Simulation summary

According to AM05, a neutral C interstitial in Ta2BP [R-3m] (28-atom cell, from the pure elements) (remark: doubtful: it includes the strain energy of another functional's geometry) has a ΔEf of 2.69 eV.
At the PET-OMAD-S (machine-learned potential) level, a neutral S vacancy (site 3 of 5) in Cd4HgS5 [Cm] (30-atom cell, from the pure elements) shows a ΔEf of 2.10 eV.
At the GGA-PBEsol level, neutral interstitial gallium (Ga_i) in Ga2AsBi [No. 160] (28-atom host supercell, chemical potentials taken from the elemental phases) (remark: doubtful: it includes the strain energy of another functional's geometry) shows a ΔEf of 1.65 eV.
According to PET-OMat-S (machine-learned potential), a neutral tin-on-germanium antisite defect (SnGe) (site 2 of 7) in ordered Sn0.125Ge0.875 [No. 156] (Sn-rich limit, 32-atom supercell) has a ΔEf of 0.18 eV.